Computed values

Crystal	Space group	System	Functional	Volume [Å^3/atom]
Zn₂Ge₂P₂SbAs	P1, no. 1	+0.8% biaxial strain in the (001) plane	MACE-MPA-0+D3(BJ) (machine-learned potential)	22.4